First-principles data

Crystal & Symmetry & Case & Method & Remark & Result \\
\hline
amorphous Al2O3 on amorphous SiO2 & - & Al atom (bonded to 1 H at 1.61 Å and 3 O at 1.72 to 1.83 Å; bonded to the added H; 2.4 Å into the amorphous Al2O3 from the interface) at an O vacancy with added 2 H (charge 0; 0.8 Å into the amorphous Al2O3 from the interface) in a stack & r2SCAN ΔSCF on HSE06 geometries & atoms' shifts narrowly missed their lab check; one small model of the interface; the frozen core made Al's shifts 12% off in test molecules & Al 2p BE shift (reference: mean peak position inside the amorphous Al2O3, defect absent) -0.19 eV \\
monoclinic ZrO2 & - & Ta at the Zr position neighboring Al at the Zr position (Ta_Zr–Al_Zr), charge 0, atom: Al with 6 O at 1.86 to 2.09 Å, part of the defect & HSE06 ΔSCF on r2SCAN geometries & such values missed their lab check, which had only other elements & Al 2p core-level shift with respect to Al_Zr in the -1 charge state 0.14 eV \\
amorphous Al2O3 on an amorphous InGa3Zn2O8 substrate & - & Al atom (bonded to 4 O at 1.74 to 1.81 Å; 2.2 Å from the defect's centre; 0.2 Å into the amorphous InGa3Zn2O8 from the interface) at an O vacancy (charge +2; 0.2 Å into the amorphous InGa3Zn2O8 from the interface) in a stack & HSE06 ΔSCF & atoms' shifts narrowly missed their lab check; one small model of the interface; includes a wider rearrangement of the stack; the frozen core made Al's shifts 12% off in test molecules; includes this model's interface dipole & Al 2p BE shift (reference: mean peak position inside the amorphous Al2O3, defect absent) 0.31 eV \\
cubic Y2O3 & #206 & Zr at the Y position neighboring Al at the Y position (Zr_Y–Al_Y), charge -1, on the Y site with 6 O at 2.25 to 2.33 Å, atom: Al with 3 O at 1.82 to 1.86 Å and 2 Y at 2.98 to 2.99 Å, part of the defect & HSE06 ΔSCF on r2SCAN geometries & such values missed their lab check, which had only other elements & Al 2p core-level shift with respect to Al_Y in the 0 charge state -1.59 eV \\
amorphous Al2O3 on amorphous InGaZnO4 & - & Al atom (bonded to 3 O at 1.73 to 1.74 Å and 1 Cl at 2.18 Å; bonded to the added Cl; 3.9 Å into the amorphous Al2O3 from the interface) at an O vacancy with added Cl (charge +1; 2.1 Å into the amorphous Al2O3 from the interface) in a stack & PBEsol ΔSCF on HSE06 geometries & atoms' shifts narrowly missed their lab check; one small model of the interface; includes a wider rearrangement of the stack; the frozen core made Al's shifts 12% off in test molecules & Al 2p BE shift (reference: mean peak position inside the amorphous Al2O3, defect absent) 0.30 eV; Al 2p core-level shift in the initial-state approximation, relative to the average for atoms inside the amorphous Al2O3 in the absence of the defect 0.35 eV; core-hole relaxation contribution to the Al 2p chemical shift vs. the defect-free a-Al2O3 interior average -0.05 eV \\
zinc-blende AlAs & F-43m & Ti on Al's site, charge +1, atom: Al with 4 As at 2.45 to 2.50 Å, 4.0 Å from the defect & PBEsol ΔSCF on r2SCAN geometries & such values missed their lab check, which had only other elements; one k-point can split like atoms by about 0.3 eV & Al 2p BE shift vs. pristine crystal 0.33 eV \\
amorphous Al2O3 on amorphous InGaZn4O7 & - & Al atom (bonded to 4 O at 1.69 to 1.95 Å; 3.2 Å from the defect's centre; 0.3 Å into the amorphous InGaZn4O7 from the interface) at an O vacancy (charge 0; 1.0 Å into the amorphous InGaZn4O7 from the interface) in a stack & PBEsol ΔSCF on HSE06 geometries & atoms' shifts narrowly missed their lab check; one small model of the interface; includes a wider rearrangement of the stack; atoms move off their sites; the frozen core made Al's shifts 12% off in test molecules; includes this model's interface dipole & Al 2p BE shift (reference: mean peak position inside the amorphous Al2O3, defect absent) 0.21 eV; Al 2p core-level shift in the initial-state approximation, relative to the average for atoms inside the amorphous Al2O3 in the absence of the defect 0.48 eV; core-hole relaxation contribution to the Al 2p chemical shift vs. the defect-free a-Al2O3 interior average -0.27 eV \\
SiO2/Al0.25Ga0.75N system (polar Al0.25Ga0.75N orientations) & - & Al atom (bonded to 1 F at 1.67 Å and 3 N at 1.86 to 1.89 Å; bonded to the added F; 0.9 Å into the Al0.25Ga0.75N from the interface at the metal face (0001) of Al0.25Ga0.75N) at a Ga dangling bond (backed by three N) with added F (charge 0; at the interface at the metal face (0001) of Al0.25Ga0.75N) in a stack & PBEsol ΔSCF on HSE06 geometries & atoms' shifts narrowly missed their lab check; one small model of the interface; the passivant doesn't stay bonded at the defect; the defect has rebonded away from its first site; the frozen core made Al's shifts 12% off in test molecules & Al 2p binding energy shift referenced to the average in the interior of defect-free Al0.25Ga0.75N -0.41 eV; Al 2p core-level shift in the initial-state approximation, relative to the average for atoms inside the Al0.25Ga0.75N in the absence of the defect -0.76 eV; Al 2p CLS, final-state term (zero at the mean line inside defect-free Al0.25Ga0.75N) 0.35 eV \\
diamond (C) & - & substitutional Al atom neighboring a substitutional Al atom (Al_C–Al_C), charge 0, atom: Al with 6 C at 1.84 to 2.33 Å and 1 Al at 2.21 Å, part of the defect & HSE06 ΔSCF on r2SCAN geometries & such values missed their lab check, which had only other elements; one k-point can split like atoms by about 0.3 eV & Al 2p core-level shift with respect to Al_C in the -1 charge state 2.24 eV \\
amorphous Al2O3 MIM capacitor with Mo(110) electrodes & - & Al atom (bonded to 4 O at 1.70 to 1.82 Å; 5.2 Å into the amorphous Al2O3 from the electrode's outer plane) in a stack & r2SCAN ΔSCF & atoms' shifts narrowly missed their lab check; one small model of the interface; the stack has a lower, rebuilt form; the shift's zero is unsure by a few tenths of an eV; the frozen core made Al's shifts 12% off in test molecules & ΔBE(Al 2p) vs. the mean in amorphous Al2O3 at 3–5.5 Å from the metal -0.24 eV \\
wurtzite GaN & P63mc & Al on Ga's site next to Li on Ga's site, charge -2, atom: Al with 4 N at 1.82 to 1.91 Å, part of the defect & HSE06 ΔSCF on r2SCAN geometries & such values missed their lab check, which had only other elements & Al 2p core-level shift with respect to Al_Ga in the 0 charge state -1.04 eV \\
amorphous Al2O3 on an amorphous In3GaZn2O8 substrate & - & Al atom (bonded to 4 O at 1.71 to 1.84 Å; 2.7 Å from the defect's centre; 0.2 Å into the amorphous In3GaZn2O8 from the interface) at an O vacancy (charge +2; 1.2 Å into the amorphous Al2O3 from the interface) in a stack & PBEsol ΔSCF on HSE06 geometries & atoms' shifts narrowly missed their lab check; one small model of the interface; includes a wider rearrangement of the stack; the frozen core made Al's shifts 12% off in test molecules & XPS binding-energy shift of Al 2p from the same atom's defect-free value 0.43 eV; Al 2p ΔBE, initial-state part (with defect minus without, same atom) 0.50 eV; ΔE_B^final(Al 2p), screening term only, vs. the same atom without the defect -0.07 eV \\
α-Al2O3 & #167 & F at the O position neighboring Cl at the O position (F_O–Cl_O), charge -2, atom: Al with 1 F at 1.78 Å, 2 O at 1.94 to 2.07 Å, 1 Al at 2.31 Å and 1 Cl at 2.48 Å, part of the defect & PBEsol ΔSCF on r2SCAN geometries & such values missed their lab check, which had only other elements & Al 2p BE shift vs. pristine crystal -3.48 eV \\
Si3N4/Al0.25Ga0.75N system (polar Al0.25Ga0.75N orientations) & - & Al atom (bonded to 3 N at 1.86 to 1.90 Å and 1 Se at 2.38 Å; bonded to the added Se; 1.0 Å into the Al0.25Ga0.75N from the interface at the metal face (0001) of Al0.25Ga0.75N) at an N dangling bond (backed by two Si and one Al) with Se in place of the N (charge +2; 1.4 Å into the amorphous Si3N4 from the interface at the metal face (0001) of Al0.25Ga0.75N) in a stack & PBEsol ΔSCF on HSE06 geometries & atoms' shifts narrowly missed their lab check; one small model of the interface; includes a wider rearrangement of the stack; its carriers may lie in a trap of the stack's own; a bond of the stack has broken; the frozen core made Al's shifts 12% off in test molecules & XPS binding-energy shift of Al 2p from the same atom's defect-free value 0.35 eV; Al 2p ΔBE, initial-state part (with defect minus without, same atom) 0.50 eV; ΔE_B^final(Al 2p), screening term only, vs. the same atom without the defect -0.15 eV \\
monoclinic Ga2O3 & - & Hf at the Ga position neighboring Al at the Ga position (Hf_Ga–Al_Ga), charge +1, on the Ga site with 6 O at 1.94 to 2.07 Å, atom: Al with 6 O at 1.86 to 2.04 Å, part of the defect & PBEsol ΔSCF on r2SCAN geometries & such values missed their lab check, which had only other elements & Al 2p core-level shift with respect to Al_Ga in the 0 charge state 0.46 eV \\
epitaxial Al0.25Ga0.75N on GaN(0001) with no misfit strain relaxation & - & Al atom (bonded to 3 N at 1.86 Å; 2.1 Å from the defect's centre; 0.9 Å into the Al0.25Ga0.75N from the interface at the N face (000-1) of GaN) at an N vacancy (charge +1; 1.6 Å into the Al0.25Ga0.75N from the interface at the N face (000-1) of GaN) in a stack & r2SCAN ΔSCF on HSE06 geometries & atoms' shifts narrowly missed their lab check; one small model of the interface; the alloy is an ordered stand-in; the frozen core made Al's shifts 12% off in test molecules & Al 2p binding energy shift referenced to the average in the interior of defect-free Al0.25Ga0.75N 0.72 eV \\
ordered Hf0.5Zr0.5O2 & #7 & Sr at the Hf position neighboring Al at the Hf position (Sr_Hf–Al_Hf), polar orthorhombic phase, Hf and Zr in alternate (001) planes, charge -3, atom: Al with 5 O at 1.82 to 2.18 Å, part of the defect & PBEsol ΔSCF on r2SCAN geometries & such values missed their lab check, which had only other elements & Al 2p core-level shift with respect to Al_Hf in the -1 charge state -0.44 eV \\
Al2O3/In0.5Ga0.5As(001) stack (As-terminated substrate) & - & Al atom (bonded to 1 F at 1.71 Å and 4 O at 1.82 to 2.05 Å; bonded to the added F; 2.2 Å into the amorphous Al2O3 from the interface) at an As dangling bond (backed by one As, one Ga and one In) with added F (charge -1; spin moment 1 μB; 0.2 Å into the In0.5Ga0.5As from the interface) in a stack & r2SCAN ΔSCF on HSE06 geometries & atoms' shifts narrowly missed their lab check; one small model of the interface; the alloy is an ordered stand-in; the mean of any spin-split line; the passivant doesn't stay bonded at the defect; the defect has rebonded away from its first site; the frozen core made Al's shifts 12% off in test molecules & XPS binding-energy shift of Al 2p from the same atom's defect-free value -0.92 eV \\
zinc-blende ZnS & #216 & S monovacancy neighboring Al at the Zn position (V_S–Al_Zn), charge -1, atom: Al with 3 S at 2.32 to 2.43 Å and 1 Zn at 2.49 Å, part of the defect & HSE06 ΔSCF on r2SCAN geometries & such values missed their lab check, which had only other elements & Al 2p core-level shift with respect to Al_Zn in the +1 charge state -1.84 eV \\
amorphous Al2O3 layer between (001)-oriented TiN electrodes with an additional 5.2 oxygen atoms per square nanometre & - & Al atom (bonded to 4 O at 1.70 to 1.79 Å; bonded to the added O; 2.8 Å into the amorphous Al2O3 from the electrode's outer plane) at interstitial O (1.7 Å into the amorphous Al2O3 from the electrode's outer plane) in a stack & LAK ΔSCF on r2SCAN geometries & atoms' shifts narrowly missed their lab check; one small model of the interface; the stack has a lower, rebuilt form; includes a wider rearrangement of the stack; atoms move off their sites; the shift's zero is unsure by a few tenths of an eV; the frozen core made Al's shifts 12% off in test molecules & Al 2p core-level shift relative to the mean binding energy 3 to 5.5 Å from the metal in defect-free amorphous Al2O3 -1.06 eV \\
Al2O3 on Si(001) & - & Al atom (bonded to 5 O at 1.75 to 1.98 Å; 2.5 Å from the defect's centre; 2.0 Å into the amorphous Al2O3 from the interface) at an O vacancy with added 2 H (charge +2; 1.0 Å into the amorphous Al2O3 from the interface) in a stack & HSE06 ΔSCF & atoms' shifts narrowly missed their lab check; one small model of the interface; includes a wider rearrangement of the stack; the passivant doesn't stay bonded at the defect; the frozen core made Al's shifts 12% off in test molecules & XPS binding-energy shift of Al 2p from the same atom's defect-free value 0.36 eV \\
metal-insulator-metal stack (amorphous HfO2, Ti3AlC(001) electrodes) & - & Al atom (bonded to 1 C at 2.17 Å, 5 Ti at 2.90 to 3.06 Å and 1 Hf at 3.33 Å; bonded to the added C; in the electrode's outer plane) at C on O's site (0.4 Å outside the electrode's outer plane) in a stack & r2SCAN ΔSCF & atoms' shifts narrowly missed their lab check; one small model of the interface; includes a wider rearrangement of the stack; atoms move off their sites; the stack's own moments are left out; the frozen core made Al's shifts 12% off in test molecules & ΔE_B(Al 2p) relative to the electrode-interior average without the defect 0.45 eV \\
amorphous Al2O3 on bixbyite In2O3(001) & - & Al atom (bonded to 3 O at 1.74 to 1.81 Å and 1 Al at 2.69 Å; 1.5 Å from the defect's centre; 0.9 Å into the amorphous Al2O3 from the interface) at an O vacancy (charge 0; 1.9 Å into the amorphous Al2O3 from the interface) in a stack & HSE06 ΔSCF & atoms' shifts narrowly missed their lab check; one small model of the interface; the frozen core made Al's shifts 12% off in test molecules & XPS binding-energy shift of Al 2p from the same atom's defect-free value -0.93 eV \\
m-HfO2 & - & Ba at the Hf position neighboring Al at the Hf position (Ba_Hf–Al_Hf), charge -3, atom: Al with 5 O at 1.78 to 2.01 Å, part of the defect & HSE06 ΔSCF on r2SCAN geometries & such values missed their lab check, which had only other elements & Al 2p core-level shift with respect to Al_Hf in the -1 charge state -0.85 eV \\
Al2O3-on-Al0.25Ga0.75N heterostructure with (0001) substrate orientation & - & Al atom (bonded to 4 O at 1.70 to 1.83 Å; 2.5 Å from the defect's centre; 4.5 Å into the amorphous Al2O3 from the interface at the Ga face (0001) of Al0.25Ga0.75N) at interstitial H (charge -1; 3.4 Å into the amorphous Al2O3 from the interface at the Ga face (0001) of Al0.25Ga0.75N) in a stack & PBEsol ΔSCF on HSE06 geometries & atoms' shifts narrowly missed their lab check; one small model of the interface; the glass has partly ordered; the frozen core made Al's shifts 12% off in test molecules & XPS binding-energy shift of Al 2p from the same atom's defect-free value -0.15 eV; Al 2p ΔBE, initial-state part (with defect minus without, same atom) -0.13 eV; ΔE_B^final(Al 2p), screening term only, vs. the same atom without the defect -0.02 eV \\
wurtzite AlN & P63mc & Hf on Al's site next to O on N's site, charge 0, atom: Al with 1 O at 1.79 Å and 3 N at 1.86 to 1.89 Å, 1.8 Å from the defect & HSE06 ΔSCF on r2SCAN geometries & such values missed their lab check, which had only other elements & Al 2p BE shift vs. pristine crystal 0.30 eV \\
amorphous ZrO2 on amorphous Al2O3 & - & Al atom (bonded to 4 O at 1.76 to 1.95 Å and 1 Zr at 3.20 Å; 1.8 Å from the defect's centre; 1.0 Å into the amorphous Al2O3 from the interface) at an O vacancy (charge +1; spin moment 1 μB; 0.5 Å into the amorphous Al2O3 from the interface) in a stack & r2SCAN ΔSCF on HSE06 geometries & atoms' shifts narrowly missed their lab check; one small model of the interface; the mean of any spin-split line; includes a move of the unpaired electrons, which photoemission may not show; the frozen core made Al's shifts 12% off in test molecules & Al 2p BE shift (reference: mean peak position inside the amorphous Al2O3, defect absent) -0.78 eV \\
zinc selenide ZnSe & - & N at the Se position neighboring Al at the Zn position (N_Se–Al_Zn), charge 0, atom: Al with 1 N at 1.85 Å and 3 Se at 2.48 Å, part of the defect & r2SCAN ΔSCF & such values missed their lab check, which had only other elements & Al 2p core-level shift with respect to Al_Zn in the +1 charge state -0.62 eV; initial-state term of ΔE_B(Al 2p) (reference: Al on the Zn site, defect charge +1) -0.77 eV; final-state contribution to the Al 2p core-level shift relative to Al on the Zn site in charge state +1 0.15 eV \\